| formula | symmetry | case | theory | remark | lattice thermal conductivity κ_L at 300 K in the mass-only approximation for defect scattering [W/mK] |
|---|---|---|---|---|---|
| 4H-SiC | P63mc | Cd on Si's site, 4H polytype, hexagonal (h) Si site, charge -2, no free-carrier scattering, 1e20 defects/cm³, averaged over directions | HSE06 (partly with r2SCAN force constants) + T-matrix and Boltzmann transport | the same calculation in r2SCAN missed its lab check on dopants that give free carriers; from a small supercell, whose images affect the defect strongly | 182 |